Simulation summary

FeRh2Ge [I4/mmm, #139] | HSE06 | density of states within about 0.2 eV of the Fermi level 0.195 states/eV per atom | spin polarisation near the Fermi level 0.77 % | largest spin moment on one atom 3.553 μB